Calculated properties

With LAK on r2SCAN geometries, we obtain for an O atom (bonded to 2 In, 1 Ga and 1 Zn; 3.28 Å from the defect) at an O vacancy holding one H (charge -1; as H on metal; the missing O was bonded to 1 In and 3 Zn; nearest metals Zn at 1.7 Å, In at 2.0 Å, Zn at 2.3 Å, Zn at 3.1 Å and Zn at 3.2 Å) in low-density non-crystalline InGaZnO$_{4}$ (mass density 4.75 g/cm³) (remark: such values missed their lab check; a learned potential made the glass; it may ionize in a larger cell; metals trap two of the electrons, and in HSE06 such forms are almost never as stable as charge +1) a ¹⁷O NMR quadrupolar coupling parameter C_Q of -2.62 MHz.